DFT results

Calculations on AgIn3P2Te2 (P-4m2) with DFT (r2SCAN) yield an energy of formation of -0.3 eV/atom.

Calculations on Ti2TaSn (Cmcm) with DFT (r2SCAN) yield a density of 9.17 g/cm³, an energy above competing phases of -9 meV/atom, a cohesive energy of 5.45 eV/atom and a states at Fermi level of 0.86 per eV per atom.

Calculations on AgGaSiO4 (No. 161) with DFT (r2SCAN) yield a static permittivity of 4.

Calculations on the (2 3 0) surface of Na3VO4 (No. 31) with DFT (r2SCAN) yield a surface energy of 0.4 J/m2.